NaH6TeO6F in No. 146, neutral V_{H} (site 1 of 2), 30-atom cell, μ_i = μ_i(pure element) / SevenNet-0+D3(BJ) (machine-learned potential) / defect formation energy 3.01 eV
hafnium tantalum carbide HfTa3C4 in No. 166, neutral N_{i}, (111) biaxial strain ε = +3%, 32-atom cell, relative to the pure elements / PET-MAD-S 1.6 (machine-learned potential) / defect formation energy 2.29 eV
GeSi5N8 in No. 82, neutral V_{N} (next to 1 Ge and 2 Si), 28-atom cell, μ_i = μ_i(pure element) / PBE+D3 (remark: doubtful: it includes the strain energy of another functional's geometry) / defect formation energy 4.13 eV
Al4SiO8 in No. 12, neutral V_{O} (next to 4 Al), 26-atom cell, μ_i = μ_i(pure element) / DFT (PBE) / defect formation energy 6.59 eV
PtSSe in P3m1, neutral Pt vacancy (site 3 of 4), 36-atom cell, from the pure elements / PBE+D3(BJ) / defect formation energy 2.77 eV
CaF2-type NiSi2, neutral V_{Si}, 24-site supercell, μ_Ni at the Ni-rich limit / DFT (PBE) / defect formation energy 0.24 eV
NbWS3Te in No. 156, neutral V_{W}, 24-atom cell, μ_i = μ_i(pure element) / PBE+D3(BJ) / defect formation energy 6.04 eV
intermetallic AuCuSn2 in No. 187, neutral V_{Sn} (next to 6 Au), 32-atom cell, μ_i = μ_i(pure element) / DFT (PBEsol) (remark: doubtful) / defect formation energy 1.52 eV
barium titanium oxide BaTiO3 in No. 20, neutral V_{O} (site 5 of 5), 30-atom cell, μ_i = μ_i(pure element) / MACE-MPA-0 (machine-learned potential) / defect formation energy 4.68 eV
barium lanthanum tantalum oxide Ba2LaTaO6 in No. 148, neutral Li_{i}, 30-atom cell, μ_i = μ_i(pure element) / SevenNet-l3i5 (machine-learned potential) / defect formation energy 1.07 eV
MgCdZnO3 in P21, neutral O vacancy (next to 1 Cd, 1 Mg and 2 Zn), 24-atom cell, from the pure elements / SevenNet-0 (machine-learned potential) / defect formation energy 4.22 eV
Li4Nb3Mn3Te2O16 in No. 8, neutral V_{O} (site 2 of 12), 28-atom cell, μ_i = μ_i(pure element) / DFT (PBE) (remark: not the ground state) / defect formation energy 3.38 eV
BiSbSeTe2 in P1, neutral Te vacancy (site 4 of 4), 30-atom cell, from the pure elements / DFT (PBEsol) / defect formation energy 1.62 eV
Zr3CN2 in P-3m1, neutral H interstitial, 24-atom cell, from the pure elements / DFT (PBEsol) / defect formation energy 1.13 eV
alpha-quartz SiO2 in No. 154, neutral Cu_{i}, 27-site supercell, μ_O at the O-rich limit / DFT (PBEsol) / defect formation energy 4.46 eV
Ca3Ag3P2As in No. 157, neutral V_{Ag}, 27-atom cell, μ_i = μ_i(pure element) / DFT-LDA (remark: doubtful: it includes the strain energy of another functional's geometry) / defect formation energy 0.90 eV